Computed values

Q: What does r2SCAN+rVV10 give for Na<sub>2</sub>Hf(OH)<sub>6</sub> (R-3)?
A: The density is 3.84 g cm⁻³, the formation energy with respect to competing phases is 11 meV/atom and the atomisation energy per atom is 4.47 eV/atom.

Q: What does r2SCAN give for L12 Pt<sub>3</sub>Zn?
A: The density is 18.17 g cm⁻³, the formation energy with respect to competing phases is -5 meV/atom and the density of states at the Fermi energy is 0.97 per eV per atom.

Task: estimate the r2SCAN result for YbNiH3 (Pm-3m).
Answer: density 9.20 g cm⁻³, atomisation energy per atom 3.28 eV/atom and density of states at the Fermi energy 0.43 per eV per atom

Q: What does PBEsol give for palladium monotelluride (Fm-3m)?
A: The density is 9.31 g cm⁻³ and the density of states at the Fermi energy is 0.60 per eV per atom.
Experiment gives PdTe (kotulskite, nickeline type, P63/mmc) a density of 9.18 g/cm³.

Task: estimate the r2SCAN result for YCoH<sub>3</sub> (Pm-3m).
Answer: density 5.87 g cm⁻³, formation energy with respect to competing phases 136 meV/atom, atomisation energy per atom 3.60 eV/atom and density of states at the Fermi energy 0.33 per eV per atom

Q: What does PBEsol give for β-PbO (Pbcm)?
A: The density is 9.56 g cm⁻³.
As measured, it has a density of 9.64 g/cm³ (yellow, orthorhombic (massicot), 303 K, X-ray).

Q: What does r2SCAN+D4 give for AlTeBr<sub>3</sub>Cl<sub>4</sub> (R3)?
A: The density is 3.08 g cm⁻³.

Task: estimate the r2SCAN+U result for AlUO<sub>3</sub> (Pm-3m).
Answer: density 9.69 g cm⁻³ and formation energy with respect to competing phases -12 meV/atom

Q: What does r2SCAN+rVV10 give for thallium fluoride (P-43m)?
A: The density is 8.90 g cm⁻³, the formation energy with respect to competing phases is 36 meV/atom and the atomisation energy per atom is 3.47 eV/atom.
In experiments on TlF (Pbcm), the density is 8.23 g/cm³ (277 K) and the cohesive energy is 582 kJ/mol (heats of formation).

Task: estimate the PBE result for Ca<sub>2</sub>AuBi (Fm-3m).
Answer: density 7.30 g cm⁻³, atomisation energy per atom 3.19 eV/atom and density of states at the Fermi energy 0.01 per eV per atom

Task: estimate the PBEsol result for Mg<sub>2</sub>AlSi<sub>3</sub> (P4/mmm).
Answer: density 2.70 g cm⁻³ and density of states at the Fermi energy 0.39 per eV per atom

Q: What does r2SCAN give for Ba<sub>2</sub>CdPtO<sub>4</sub> (P4/mmm)?
A: The density is 8.01 g cm⁻³, the formation energy with respect to competing phases is 159 meV/atom, the atomisation energy per atom is 4.62 eV/atom and the density of states at the Fermi energy is 0.05 per eV per atom.

Task: estimate the r2SCAN result for ZnHf<sub>2</sub>N<sub>3</sub> (R3m).
Answer: density 10.78 g cm⁻³, formation energy with respect to competing phases 112 meV/atom, atomisation energy per atom 6.13 eV/atom and density of states at the Fermi energy 0.18 per eV per atom

Q: What does r2SCAN give for Lu<sub>5</sub>Ir<sub>2</sub>Si<sub>2</sub>Te<sub>4</sub> (Pm)?
A: The density is 9.21 g cm⁻³, the formation energy with respect to competing phases is 69 meV/atom, the atomisation energy per atom is 5.47 eV/atom and the density of states at the Fermi energy is 0.38 per eV per atom.

Q: What does r2SCAN give for Li<sub>2</sub>CoSi (F-43m)?
A: The density is 3.70 g cm⁻³, the atomisation energy per atom is 3.29 eV/atom and the density of states at the Fermi energy is 0.54 per eV per atom.

Q: What does PBEsol give for Cs<sub>2</sub>PdCl<sub>4</sub>F (I4/mmm)?
A: The density is 3.63 g cm⁻³.

Q: What does r2SCAN give for Li<sub>2</sub>H (R-3m)?
A: The density is 0.70 g cm⁻³, the formation energy with respect to competing phases is 37 meV/atom, the atomisation energy per atom is 2.10 eV/atom and the density of states at the Fermi energy is 0.15 per eV per atom.

Q: What does r2SCAN give for Hf2O(PO4)2 (Cmce)?
A: The density is 5.50 g cm⁻³, the formation energy with respect to competing phases is 5 meV/atom and the atomisation energy per atom is 6.58 eV/atom.

Q: What does rev-vdW-DF2 give for ScAlSe₃ (Pm, no. 6)?
A: The density is 4.02 g cm⁻³ and the formation energy with respect to competing phases is 22 meV/atom.

Task: estimate the r2SCAN+rVV10 result for SrIrH<sub>7</sub> (P2<sub>1</sub>2<sub>1</sub>2).
Answer: density 5.58 g cm⁻³, formation energy with respect to competing phases -17 meV/atom and atomisation energy per atom 3.31 eV/atom

Q: What does r2SCAN+rVV10 give for PNS<sub>2</sub> (C2)?
A: The density is 2.39 g cm⁻³, the formation energy with respect to competing phases is 167 meV/atom and the atomisation energy per atom is 3.72 eV/atom.

Q: What does r2SCAN+rVV10 give for LiAuI<sub>2</sub> (F222)?
A: The density is 5.83 g cm⁻³ and the atomisation energy per atom is 2.76 eV/atom.

Task: estimate the r2SCANh result for Ca<sub>2</sub>CoMnO<sub>6</sub> (R-3).
Answer: density 4.79 g cm⁻³

Q: What does r2SCAN give for BaB<sub>8</sub>O<sub>6</sub> (C2/m)?
A: The density is 3.19 g cm⁻³, the formation energy with respect to competing phases is 275 meV/atom and the atomisation energy per atom is 6.29 eV/atom.